1. AuCu2Sn in #38, -0.5% biaxial strain parallel to (001): PBE longest Sn–X distance (X = first-shell neighbor) 3.175 Å, strain perpendicular to the (001) plane 0.931 %
2. Ag3Cu3Sn2 in #6, -1.5% biaxial strain parallel to (001): PBEsol longest Sn–X distance (X = first-shell neighbor) 2.977 Å, strain perpendicular to the (001) plane 1.744 %
3. SnGe3Se4 in Pm, +3% biaxial strain in the (001) plane: rev-vdW-DF2 longest Sn–X distance (X = first-shell neighbor) 2.807 Å, strain perpendicular to the (001) plane -1.420 %
4. Cu3Sn in #59, at 3 GPa: PBE longest Sn–X distance (X = first-shell neighbor) 2.779 Å, relative volume variation -2.594 %
5. ordered Sn0.2Si0.8C in #44, +0.5% biaxial strain parallel to (001): PBEsol longest Sn–X distance (X = first-shell neighbor) 2.156 Å, strain perpendicular to the (001) plane -0.379 %
6. ordered Sn0.3Ge0.3Si0.4 in #44, +1.5% axial strain in the [010] direction: PBE longest Sn–X distance (X = first-shell neighbor) 2.808 Å, average strain perpendicular to the loading direction -0.403 %
7. Sn3GeSi2N8 in Pm, -1.5% biaxial strain in the (001) plane: PBEsol longest Sn–X distance (X = first-shell neighbor) 2.088 Å, strain perpendicular to the (001) plane 1.206 %
8. Ni2AuSn in #63, -1.2% axial strain in the [100] direction: PBEsol longest Sn–X distance (X = first-shell neighbor) 3.008 Å, average strain perpendicular to the loading direction 0.555 %
9. SnZnS2 in #6, -1% axial strain in the [100] direction: rVV10 longest Sn–X distance (X = first-shell neighbor) 2.706 Å, average strain perpendicular to the loading direction 0.165 %
10. MgSnH3 in #63: PBEsol longest Sn–X distance (X = first-shell neighbor) 2.508 Å
11. Ti2Sn3O10 in Cmmm: PBE longest Sn–X distance (X = first-shell neighbor) 2.118 Å
12. SnSi3Ge4 in Amm2: PBE longest Sn–X distance (X = first-shell neighbor) 2.611 Å
13. ordered Si0.5Ge0.2Sn0.3 in #8, +1% biaxial strain parallel to (001): PBEsol longest Sn–X distance (X = first-shell neighbor) 2.802 Å, strain perpendicular to the (001) plane -0.789 %
14. SnGeSiN4 in #6, +2% biaxial strain parallel to (001): PBE longest Sn–X distance (X = first-shell neighbor) 2.116 Å, strain perpendicular to the (001) plane -1.654 %
15. ordered Sn0.5Ge0.5 in #69, +1.5% biaxial strain parallel to (001): PBE longest Sn–X distance (X = first-shell neighbor) 3.317 Å, strain perpendicular to the (001) plane -1.226 %
16. ordered Ge0.375Sn0.375Si0.25 in #8, at 3 GPa: PBE longest Sn–X distance (X = first-shell neighbor) 2.840 Å, relative volume variation -5.336 %